First-principles data

crystal	symmetry	observed	method	result
WHfN₂	P6̄m2	-	PBEsol	density 15.02 g/cm³; mean distance to the nearest neighbour 2.189 Å; lattice constant a 2.918 Å; lattice constant c 5.849 Å; mean distance from the Hf site to its 6 nearest neighbours 2.322 Å
wurtzite CdTe	P63mc	density = 5.9 g/cm³ (wurtzite, 300 K), a = 4.57, c = 7.47 Å (hexagonal)	PBEsol	density 5.821 g/cm³; mean distance to the nearest neighbour 2.811 Å; lattice constant a 4.585 Å; lattice constant c 7.521 Å; mean distance from the Te site to its 4 nearest neighbours 2.812 Å
K₂IBr	P4/mmm	-	PBEsol	density 2.994 g/cm³; mean distance to the nearest neighbour 3.406 Å; mean distance from I to its 6 nearest neighbours 3.406 Å; mean distance from Br to its 6 nearest neighbours 3.406 Å
TaNbAl6	Cmmm	-	PBEsol	density 5.790 g/cm³; mean distance to the nearest neighbour 2.705 Å; lattice constant a 5.412 Å; lattice constant b 8.535 Å; lattice constant c 5.411 Å; mean distance from Ta to its 12 nearest neighbours 2.812 Å